Calculated properties

Task: estimate the r2SCAN result for a (001) film of MoCoGe (about 14 Å thick (on the ordered crystal's own axes)).
Answer: E_vac − E_F 4.4 eV

Q: What does BEEF-vdW give for the (001) surface of Cu2ZrTe3 (space group C2/m) (14.3 Å film)?
A: The E_vac − E_F is 4.4 eV.

Task: estimate the BEEF-vdW result for a (101) slab of Pt4Ag (approximately 10 Å thick, {531} in cubic notation, with rhodium replacing the outermost platinum) (remark: doubtful).
Answer: E_vac − E_F 5.0 eV

Q: What does BEEF-vdW give for Fe2Ir(100) (space group No. 12) (8.3 Å slab)?
A: The E_vac − E_F is 4.8 eV.